At the DFT-r2SCAN level, ScHfAl [P63/mmc, hexagonal] shows a current spin polarization (I_maj − I_min)/(I_maj + I_min) of -17 %, a minimum plasma energy ħω_p over all directions of 2.70 eV, a maximum directional plasma frequency ω_p,max of 3.87 eV, a resistivity × mean free path (ρλ) of 16.7 10⁻¹⁶ Ω m², a ρλ along the best axis of 11.5 10⁻¹⁶ Ω m² and a ρλ along the worst axis of 21.6 10⁻¹⁶ Ω m².
According to DFT-r2SCAN, NiTe2 [Pnma, orthorhombic] has a current spin polarization (I_maj − I_min)/(I_maj + I_min) of 0.00 %, a minimum plasma energy ħω_p over all directions of 3.68 eV, a maximum directional plasma frequency ω_p,max of 4.07 eV, a resistivity × mean free path (ρλ) of 18.0 10⁻¹⁶ Ω m², a ρλ along the best axis of 16.3 10⁻¹⁶ Ω m² and a ρλ along the worst axis of 19.4 10⁻¹⁶ Ω m².
At the DFT-r2SCAN level, ScHfTe3 [P3m1, trigonal] shows a current spin polarization (I_maj − I_min)/(I_maj + I_min) of 0.00 %, a minimum plasma energy ħω_p over all directions of 0.81 eV, a maximum directional plasma frequency ω_p,max of 3.53 eV, a resistivity × mean free path (ρλ) of 29.9 10⁻¹⁶ Ω m², a ρλ along the best axis of 20.5 10⁻¹⁶ Ω m² and a ρλ along the worst axis of 373.1 10⁻¹⁶ Ω m².
At the DFT-r2SCAN level, L12 Cu3Al shows a current spin polarization (I_maj − I_min)/(I_maj + I_min) of 0.00 %, a minimum plasma energy ħω_p over all directions of 9.18 eV, a maximum directional plasma frequency ω_p,max of 9.18 eV, a resistivity × mean free path (ρλ) of 6.9 10⁻¹⁶ Ω m², a ρλ along the best axis of 6.9 10⁻¹⁶ Ω m² and a ρλ along the worst axis of 6.9 10⁻¹⁶ Ω m².